Computed values

formula  symmetry  system  functional  result
Rb2CoTe3O12  No. 212  neutral V_O defect, in the oxygen-rich limit  r2SCAN+U  formation energy E_f 1.00 eV
CuPS2  No. 15  -  the study of doping limits (r2SCAN+rVV10, against HSE06's band edges)  p-type pinning energy relative to the VBM -0.74 eV; depth of the n-type pinning level below the bottom of the conduction band 0.97 eV
MgBe2S3  No. 9  -  r²SCAN  net spin moment 0.00 μ_B/atom
Be5Ge2Si3N10  No. 21  -  r²SCAN  crystallographic density Dx 3.99 g cm⁻³; energy relative to competing phases 10 meV/atom; E_coh 5.57 eV per atom